γ-Be2(BO3)F was studied in r²SCAN, where its magnetic moment equals 0.00 μB/atom.
Tl2GeI4 (Pbam) was studied in r2SCAN+rVV10, where its magnetic moment equals 0.00 μB/atom.
Within r²SCAN, CaBe2P2 (P-3m1, No. 164) is found to have a magnetic moment of 0.00 μB/atom.
Within r2SCAN+rVV10, NaAs4O6Br (P-31m, No. 162) is found to have a magnetic moment of 0.00 μB/atom.
Within vdW-DF3-opt2, BaSn2As2 (R-3m, No. 166) is found to have a magnetic moment of 0.00 μB/atom.
La2GeSiTe (R3m, No. 160) was studied in r2SCAN+rVV10, where its magnetic moment equals 0.00 μB/atom.
YHfTaO6 (Pc, No. 7) was studied in HSE, where its magnetic moment equals 0.00 μB/atom.
Within r2SCAN+rVV10, KTa2O5 (Cmmm, No. 65) is found to have a magnetic moment of 0.00 μB/atom.
LaRh6Be4 (P-6m2) was studied in r²SCAN, where its magnetic moment equals 0.00 μB/atom.
Within r²SCAN, Y3GaC (Pm-3m, No. 221) is found to have a magnetic moment of 0.00 μB/atom.
Within r2SCAN+rVV10, KMgI3 (P63/m, No. 176) is found to have a magnetic moment of 0.00 μB/atom.
Within r2SCAN+rVV10, RaTeI (P21/c, No. 14) is found to have a magnetic moment of 0.00 μB/atom.
Re3Os4N (P-6m2, No. 187) was studied in r²SCAN, where its magnetic moment equals 0.00 μB/atom.
MgZnGa (P-6m2, No. 187) was studied in r²SCAN, where its magnetic moment equals 0.00 μB/atom.
Within r²SCAN, La2Cu2Br (P-6m2, No. 187) is found to have a magnetic moment of 0.00 μB/atom.
Within r²SCAN, inverse perovskite lithium barium fluoride is found to have a magnetic moment of 0.00 μB/atom.